revTPSS predicts that Zr_{Hf}× (4-fold site) in Hf₂ZrTiO₈ (I4̄) (supercell size: 24 atoms) has a calculated widest gap near the Fermi level of 3.546 eV and a calculated gap between filled and empty levels of 3.546 eV.
HSE06@PBE gives GaAlS₃ (C2/m) a calculated widest gap near the Fermi level of 2.317 eV and a calculated gap between filled and empty levels of 2.317 eV.